Simulation summary

## 6H-SiC (P63mc), started as P63mc (form 2)
PBEsol results
formation energy from the elements: -0.3 eV per atom
lab value: formation enthalpy -65.2 kJ/mol (6H, 298 K)

## titanium cobalt germanide (TiCoGe2) (Pmn21, no. 31)
AM05 results
formation energy from the elements: -0.4 eV per atom

## cobalt nickel silicide (Co3Ni2Si10) (C2/m, no. 12)
PET-OMat-S (machine-learned potential) results
formation energy from the elements: -0.4 eV per atom

## Rb4Sb3Br3 (Cm)
PET-OMAD-S (machine-learned potential) results
formation energy from the elements: -1.0 eV per atom